Simulation summary

We ran vdW-DF2 on L10 NiZn (110) [P4/mmm, No. 123] (7.7 Å thick) and found that its density of states within about 0.2 eV of the Fermi level is 0.459 states/eV per atom.
When the (110) surface of TaNbC2 [P4/mmm] (8.9 Å film) is calculated with vdW-DF-cx, the density of states within about 0.2 eV of the Fermi level is 0.383 states/eV per atom.